r2SCAN gives a (11-20)-oriented rhombohedral SnAlS2 surface in R-3m, #166 (t_film = 6.9 Å) an E_vac − E_F of 5.6 eV.
PBEsol gives an arsenic-on-tin substitution in a sheet of SnNiTiS3 (sublattice concentration 1/6) a substitution energy E_sub of 0.5 eV.
PBEsol predicts that a sulfur-on-chlorine substitution in rhombohedral NbRbCl6 in R-3m, #166 (sublattice concentration 1/24) has a substitution energy E_sub of 2.6 eV.
MS0 predicts that orthorhombic Al5Pt2Ta in Fmmm, #69 has a V/N of 15 Å³ per atom.
r2SCAN predicts that Ir substituting for Co (3-fold site) in Rb5Co2O4 in P-1 (1 in 8) has a cell parameter a of 6.966 Å, a unit-cell parameter b of 9.288 Å, a cell parameter along the c axis of 9.630 Å, an average of the 3 shortest interatomic distances from the doping site of 1.951 Å and a volume change per atom of 0.723 %.
rVV10 gives a bromine-on-selenium substitution (site 3 of 4) in trigonal In8Te3Se4S in P3m1, #156 (sublattice concentration 1/12) (remark: doubtful) a substitution energy E_sub of 0.2 eV.
r2SCAN gives a germanium-on-silicon substitution (4-fold site) in tetragonal GaAu4La2Si3 in P-4m2, #115 (sublattice concentration 1/12) a cell parameter a of 4.387 Å, a cell parameter along the c axis of 10.39 Å, an average of the 4 shortest interatomic distances from the doping site of 2.655 Å and a volume change per atom of 0.397 %.
LDA gives a neutral germanium-on-tin antisite defect in orthorhombic SnGe5 in Pmm2, #25 (24-atom simulation cell) a DOS near E_F (about ±0.4 eV) of 0.048 states/eV per atom.
MS1 predicts that a (0001)-oriented rhombohedral Mo2W3Ta2 surface in R-3m, #166 (t_film = 12.9 Å) has a DOS near E_F (about ±0.2 eV) of 0.826 states/eV per atom.
HSE06 gives a copper-on-iron substitution (next to 6 Fe, 5 Mn and 3 Ni) in rhombohedral NiFe3Mn3 in R3m, #160 (sublattice concentration 1/12) (remark: doubtful: the result may owe much to the strain of another method's geometry) a DOS near E_F (about ±0.4 eV) of 0.322 states/eV per atom, a spin polarisation near the Fermi level of -13.01 %, a total spin moment per cell of 72.29 Bohr magnetons and a largest on-site spin moment of 3.756 Bohr magnetons.
HISS predicts that a (10-10)-oriented rhombohedral AuRh4Ti3 surface in R-3m, #166 (t_film = 3.8 Å) has a DOS near E_F (about ±0.2 eV) of 0.512 states/eV per atom.
optPBE-vdW gives a barium-on-cesium substitution (14-fold site) in rhombohedral CuCs5As2 in R-3m, #166 (sublattice concentration 1/20) (remark: doubtful: the moment doesn't fit the electron count, so bands are partly filled on this k-mesh) a total spin moment per cell of 0.750 Bohr magnetons and a largest on-site spin moment of 0.038 Bohr magnetons.